compound, space group, theory, result
monoclinic Rb7Ce4GdS12 (1 0 -1), "P2/m, no. 10", r2SCAN+rVV10, surface energy 0.45 J/m2
trigonal Na2Mg2Zr8In3N4, "P3m1, no. 156", GGA-PBEsol, net moment 0.00 μB/atom
LaFeB4, Pbam, r²SCAN, volume 10.9 Å³/atom
monoclinic Li2MgSiTe3Se, "Pc, no. 7", r²SCAN, volume 29.0 Å³/atom